With DFT-PBEsol, we obtain for fluorite-type PtSn₂ (remark: without LO-TO splitting) a highest optical phonon frequency at Γ of 144 cm⁻¹. Calculations on diamond cubic Si with DFT-PBEsol (remark: without LO-TO splitting) yield a highest optical phonon frequency at Γ of 509 cm⁻¹. Experimentally, Si (Fd-3m) has a highest zone-centre phonon of 521 cm⁻¹ (diamond, Raman scattering).